{"compound": "monoclinic HfO2", "space_group": "P21/c", "system": "Nb on Hf's site next to a vacancy of O, in its lowest form at each charge", "method": "DD-r²SCAN", "remark": "not checked against measurements", "lowest principal value of the elastic dipole (positive if it expands the crystal) (charge +1, Fermi level at the valence band top) [eV]": -8.3, "middle principal value of the elastic dipole (positive if it expands the crystal) (charge +1, Fermi level at the valence band top) [eV]": -5.7, "highest principal value of the elastic dipole (positive if it expands the crystal) (charge +1, Fermi level at the valence band top) [eV]": -2.0}